Simulation summary

- L12 Pt₃In, point defect Fe_In, site fraction 1/8: LDA (remark: doubtful) M_tot per cell 0.001 Bohr magnetons
- Pd3Au (space group I4/mmm): r2SCAN a-axis length 3.956 Å, c-axis lattice parameter 7.951 Å, mass density 13.78 g/cm^3, mean nearest-neighbour (NN) spacing 2.797 Å, minimum interatomic distance 2.797 Å